First-principles data

Calculations on monoclinic DyBiSbAsSe6 (P21/m) with Meep, on r2SCAN with the gap of HSE06 yield an ER of the wire-grid polarizer (WGP) at 365 nm of 48.9 dB and a WGP transmittance at 365 nm of 60 %.
With hybrid DFT (HSE06), we obtain for orthorhombic Be2AlPSe2 (Cmc21) a formation enthalpy of -0.83 eV per atom.